When vacancy-mediated O self-diffusion in corundum aluminum oxide (2+ charge state) is calculated with CCSD(T) embedded in RPA+ (remark: not checked against measurements), the migration barrier for the shortest hop (2.53 Å) is 1.02 eV.
We ran r²SCAN on a neutral Si-site vacancy in Ca₅N₆Si₂ (C2/m) (Wyckoff 4i, x = 0.35, y = 0, z = 0.93, silicon-rich growth) and found that its defect formation enthalpy ΔHf is 7.23 eV.